| Compound | Symmetry | Case | Theory | Remark | Result |
|---|---|---|---|---|---|
| hexagonal La2O3 | P-3m1 | Zr on La's site next to interstitial O, charge +1, at a 6-fold site of O, C1 symmetry | HSE06 at r2SCAN's lattice | - | length of the defect's O-O bond 1.434 Å |
| HfZrO4 (HZO) | Pc, monoclinic | (O_{i}–O_{i}) defect complex, polar orthorhombic phase, alternating Hf and Zr (001) planes, +2 charge state, 3-fold coordinated O site, C1 symmetry | RPBE at r2SCAN's lattice | the structure may be metastable in r2SCAN | bond length O-O (the 3rd shortest at the defect, 96-site cell, one k-point) 1.495 Å; O–O distance, 2nd shortest at the defect (96-site supercell, 1 k-point) 1.476 Å; minimum O–O distance at the defect (96-site cell, 1 k-point) 1.468 Å |
| hydroxylated anatase TiO2(001) slab with 4.7 terminally bound OH per nm² of surface | - | surface O atom (bonded to O and 3 Ti; 2.0 Å below the adsorbate-free surface's top heavy atom) beside reacted XeF2 (split into Xe (with no bond to the surface) and 2 × F (on Ti)), surface coverage 0.78 nm⁻² | r2SCAN+rVV10 | the real surface's full reconstruction is left out; other products may be lower | bond length d(O-O) 1.44 Å; smallest bond length d(O–Ti) 2.10 Å; d_max(O–Ti) 2.17 Å |
| monoclinic ZrO2 | P21/c | interstitial O next to interstitial O, charge +1, at a 3-fold site of O, C1 symmetry | HSE06 at r2SCAN's lattice | - | shortest O–O bond length at the defect 1.347 Å; d(O–O), 2nd shortest at the defect 1.446 Å |